Calculated properties

ordered Sn0.5Ge0.5O2 (space group Cmmm, no. 65), (010) face, 9.8 Å thick film by LAK → electron affinity (EA) 5.98 eV
Pb2OFCl (space group Cmme, no. 67) by DFT-PBEsol → computed VBM–CBM gap 2.48 eV
B1 HfN, (110) face, 9.6 Å thick film by DFT-PBE → D(E) averaged from about 0.2 eV below to about 0.2 eV above EF 0.415 states/eV per atom
alpha-Ti, (0001) face, 18.3 Å thick film by DFT-PBEsol → mean distance to the closest neighbouring atom 2.777 Å, slab thickness d between the centres of the outermost atoms 15.87 Å, minimum atomic pair distance r_min 2.718 Å
Ge5STe4 (space group Cm), (010) surface, 6.1 Å film by DFT-PBE → electron affinity (EA) 4.22 eV
C40 NbSi2, (0001) face, 4.4 Å thick film by DFT-PBEsol → mean distance to the closest neighbouring atom 2.565 Å, slab thickness d between the centres of the outermost atoms 2.300 Å, minimum atomic pair distance r_min 2.565 Å
PbBrI (space group P3m1, no. 156), freestanding sheet, 1L by DFT-PBEsol → computed VBM–CBM gap 2.73 eV
VAu4 (space group I4/m, no. 87), (110) face, 9.0 Å thick film by DFT-PBEsol → net magnetization 0.46 Bohr magnetons per atom
ε-FeSi-type NiSi by DFT-PBE → D(E) averaged from about 0.2 eV below to about 0.2 eV above EF 0.333 states/eV per atom
Mg2GaAl3O8 (space group C2/m), Na substituting for Mg, 1 in 4 by DFT-PBE → substitution energy E_sub 4.87 eV
TiNbN2 (space group I41/amd, no. 141), (001) face, 10.7 Å thick film by DFT-PBEsol → D(E) averaged from about 0.2 eV below to about 0.2 eV above EF 0.428 states/eV per atom
SnGe7Si4 (space group P3m1, no. 156) by PET-MAD-S 1.6 (machine-learned potential) → C44 34.29 GPa, ν_VRH 0.247, empirical Vickers hardness estimate 6.227 GPa
ordered Hf0.75Zr0.25N (space group I4/mmm, no. 139) by RPBE → D(E) averaged from about 0.4 eV below to about 0.4 eV above EF 0.318 states/eV per atom
KHg2 (space group Imma, no. 74), (110) face, 4.3 Å thick film by DFT-r2SCAN → surface energy σ 0.31 J/m^2
chalcopyrite CuGaSe2 (space group I-42d, no. 122), (110) face, 9.8 Å thick film by DFT-PBEsol → computed lowest direct band-gap energy E_dir 1.048 eV; vs experiment: bulk CuGaSe2 (chalcopyrite, I-42d): band gap = 1.66 eV
BPC2, (110) film, about 11 Å thick ({112} on the underlying tetragonal axes), with In for the outermost B by DFT (LDA) (remark: doubtful: the gap is so narrow that the bands may be crossed or inverted) → computed VBM–CBM gap 0.11 eV
ordered MgGe0.5Si0.5O3 (space group R3, no. 146) by PBE0@PBE → computed widest DOS gap near the Fermi level EF 7.301 eV, computed energy gap between occupied and unoccupied states 7.301 eV
WMo2S3Se3 (space group Cm, no. 8), neutral V_S (site 1 of 3), pure-element reservoirs, 27-atom supercell by PBE+D3(BJ) → formation energy 3.47 eV
In4GaAs4Sb (space group Cm), neutral Ga-on-In antisite (site 1 of 4), 30-atom cell, from the pure elements by DFT-PBEsol → formation energy -0.10 eV
ordered Cd0.25Hg0.75I0.75Br1.25 (space group Pmm2, no. 25), neutral Br_i, periodic cell with 24 atoms by PBE+D3(BJ) → max. displacement of host atoms 1.505 Å
GeSi2N4 (space group Pm, no. 6), Bi_Ge (site 2 of 2), 12.5% Bi doping by DFT-r2SCAN → computed widest DOS gap near the Fermi level EF 1.845 eV, computed energy gap between occupied and unoccupied states 0.712 eV
LaYBi2Se4 (space group P4/mmm, no. 123) by LDA (VWN) (remark: doubtful) → D(E) averaged from about 0.4 eV below to about 0.4 eV above EF 0.588 states/eV per atom
MoNbS2Se2 (space group P3m1, no. 156) by DFT (LDA) → D(E) averaged from about 0.4 eV below to about 0.4 eV above EF 0.387 states/eV per atom
Fe4B3 (space group C2/c, no. 15), (001) face, 11.2 Å thick film by DFT-PBE → net magnetization 0.95 Bohr magnetons per atom